Computed values

* freestanding (001)-oriented monoclinic HfO2 (P21/c) thin film with a thickness of 6 cation layers, 2×1 cell, bare, doped with 1 La for Hf and 1 interstitial H per 53 Å² cell, dopants in the middle layers: r2SCAN on r2SCAN+rVV10 geometries (remark: not checked against measurements) doping reaction energy (reactants: H2O and hexagonal La2O3, by-product: monoclinic HfO2) 0.997 eV per La, magnitude of the doping-induced change in the vacuum-level step 0.22 eV